1. dissociation of SiF₃I into SiF₂I and F in the gas phase: ωB97M-V//ωB97X-D3(BJ) (remark: not checked against measurements) ΔE_diss(0 K) 6.74 eV
2. the gas-phase dissociation MoClBr → MoCl + Br: CCSD(T)//ωB97X-D3(BJ) (remark: not checked against measurements) ΔE_diss(0 K) 3.31 eV
3. gas-phase dissociation Co(EtCp) → Co + EtCp: r2SCAN-D4//ωB97X-D3(BJ) (remark: not checked against measurements) ΔE_diss(0 K) 2.74 eV
4. gas-phase dissociation SnCl3(OSiMe3) → SnCl2(OSiMe3) + Cl: r2SCAN-D4//ωB97X-D3(BJ) (remark: not checked against measurements) ΔE_diss(0 K) 3.53 eV
5. gas-phase dissociation Si(nPr)Cl → Si(nPr) + Cl: B2GP-PLYP-D3(BJ)//ωB97X-D3(BJ) (remark: not checked against measurements) ΔE_diss(0 K) 4.47 eV
6. gas-phase dissociation Zn(OiPr) → Zn + OiPr: PBE0-D3(BJ)//ωB97X-D3(BJ) (remark: not checked against measurements) ΔE_diss(0 K) 1.21 eV
7. the gas-phase dissociation SiCl → Si + Cl: PBE0-D3(BJ)//ωB97X-D3(BJ) (remark: not checked against measurements) ΔE_diss(0 K) 4.42 eV
8. dissociation of Ga(GeH₃)Cl₂ into Ga(GeH₃)Cl and Cl in the gas phase: CCSD(T)//ωB97X-D3(BJ) (remark: not checked against measurements) ΔE_diss(0 K) 4.27 eV
9. dissociation of MoCl₂(CO)₂ into MoCl(CO)₂ and Cl in the gas phase: B2GP-PLYP-D3(BJ)//ωB97X-D3(BJ) (remark: not checked against measurements; a ground state's spin is unsure) ΔE_diss(0 K) 4.07 eV
10. gas-phase dissociation GaH(NMe2)2 → Ga(NMe2)2 + H: r2SCAN-D4//ωB97X-D3(BJ) (remark: not checked against measurements) ΔE_diss(0 K) 3.34 eV
11. removal of SiH₃ from gaseous Al(SiH₃)₂ to leave Al(SiH₃): ωB97M-V//ωB97X-D3(BJ) (remark: not checked against measurements) ΔE_diss(0 K) 1.54 eV
12. gas-phase dissociation SiH2F(NsBu2) → SiH2F + NsBu2: ωB97M-V//ωB97X-D3(BJ) (remark: not checked against measurements) ΔE_diss(0 K) 4.22 eV
13. dissociation of TaFCl₂ into TaCl₂ and F in the gas phase: PBE0-D3(BJ)//ωB97X-D3(BJ) (remark: not checked against measurements; a ground state's spin is unsure) ΔE_diss(0 K) 6.24 eV
14. gas-phase dissociation HfBr(NMe2)2 → HfBr(NMe2) + NMe2: B2GP-PLYP-D3(BJ)//ωB97X-D3(BJ) (remark: not checked against measurements; the spin-orbit correction may lower a closed shell slightly too much) ΔE_diss(0 K) 3.96 eV
15. gas-phase dissociation SnF4(thf) → SnF3(thf) + F, thf: tetrahydrofuran: r2SCAN-D4//ωB97X-D3(BJ) (remark: not checked against measurements) ΔE_diss(0 K) 4.77 eV
16. the gas-phase dissociation TiCl(OMe)2 → TiCl(OMe) + OCH3: PBE0-D3(BJ)//ωB97X-D3(BJ) (remark: not checked against measurements) ΔE_diss(0 K) 4.43 eV
17. the gas-phase dissociation BCl2(OH2) → BCl(OH2) + Cl: PBE0-D3(BJ)//ωB97X-D3(BJ) (remark: not checked against measurements; a ligand is only loosely held, with no true bond) ΔE_diss(0 K) 4.01 eV
18. gas-phase dissociation MgH(NHMe) → Mg(NHMe) + H: PBE0-D3(BJ)//ωB97X-D3(BJ) (remark: not checked against measurements) ΔE_diss(0 K) 2.78 eV
19. the gas-phase dissociation SiH2(OH2) → SiH(OH2) + H: CCSD(T)//ωB97X-D3(BJ) (remark: not checked against measurements) ΔE_diss(0 K) 3.28 eV
20. the gas-phase dissociation Nb(O)Me2 → Nb(O)Me + CH3: CCSD(T)//ωB97X-D3(BJ) (remark: not checked against measurements; some of this molecule's thresholds have a large triples correction) ΔE_diss(0 K) 3.00 eV
21. gas-phase dissociation WCl5(NEtMe) → WCl5 + NEtMe: PBE0-D3(BJ)//ωB97X-D3(BJ) (remark: not checked against measurements) ΔE_diss(0 K) 2.09 eV
22. the gas-phase dissociation NiCl2(OH2) → NiCl2 + H2O: CCSD(T)//ωB97X-D3(BJ) (remark: not checked against measurements) ΔE_diss(0 K) 0.78 eV
23. the gas-phase dissociation ReO2Cl2 → ReOCl2 + O: PBE0-D3(BJ)//ωB97X-D3(BJ) (remark: not checked against measurements) ΔE_diss(0 K) 5.63 eV
24. dissociation of PdOBr into PdO and Br in the gas phase: ωB97M-V//ωB97X-D3(BJ) (remark: not checked against measurements; unsure, as CCSD(T) disagrees) ΔE_diss(0 K) 2.26 eV
25. gas-phase dissociation AlH2(vinyl) → AlH2 + C2H3: PBE0-D3(BJ)//ωB97X-D3(BJ) (remark: not checked against measurements) ΔE_diss(0 K) 3.72 eV
26. gas-phase dissociation InMe2(iBu) → InMe(iBu) + CH3: ωB97M-V//ωB97X-D3(BJ) (remark: not checked against measurements) ΔE_diss(0 K) 2.75 eV
27. the gas-phase dissociation SiH2FCl → SiH2F + Cl: CCSD(T)//ωB97X-D3(BJ) (remark: not checked against measurements) ΔE_diss(0 K) 4.89 eV
28. the gas-phase dissociation WCpH → WH + Cp: B2GP-PLYP-D3(BJ)//ωB97X-D3(BJ) (remark: not checked against measurements) ΔE_diss(0 K) 4.46 eV
29. gas-phase dissociation GaMe(OH)2 → Ga(OH)2 + CH3: B2GP-PLYP-D3(BJ)//ωB97X-D3(BJ) (remark: not checked against measurements) ΔE_diss(0 K) 3.20 eV
30. removal of NH₂ from gaseous In(NH₂)₃ to leave In(NH₂)₂: r2SCAN-D4//ωB97X-D3(BJ) (remark: not checked against measurements) ΔE_diss(0 K) 2.75 eV
31. gas-phase dissociation WPhCl5 → WCl5 + Ph: PBE0-D3(BJ)//ωB97X-D3(BJ) (remark: not checked against measurements) ΔE_diss(0 K) 1.45 eV
32. gas-phase dissociation AlMe2(SiH3) → AlMe2 + SiH3: B2GP-PLYP-D3(BJ)//ωB97X-D3(BJ) (remark: not checked against measurements) ΔE_diss(0 K) 2.97 eV